Crystal  Space group  Case  Functional  Remark  V/N [A^3/atom]
trigonal VMoS3Te  No. 156  -  HSE06+D3(BJ)  -  18.0
rhombohedral AlInPAs  No. 160  -  GFN1-xTB (tight binding)  -  23.7
tetragonal Zn2NbTi  No. 123  +2% uniaxial strain along [100]  HSE06 hybrid DFT  -  15.7
In6ZnGeN8  P-42m  -  r2SCAN+D3(BJ)  -  14.4
tetragonal CdAs2  No. 98  -  PET-OMAD-S (machine-learned potential)  -  24.8
rhombohedral In7N3Sb4  No. 146  -  HSE06 hybrid DFT  -  24.4
IrRh  R-3m  -  r2SCAN meta-GGA  -  14.0
GaBr2I  P63/mmc  -  DFT-LDA  doubtful: it relaxed to a cell whose proportions differ from the given one's by over 8%  34.8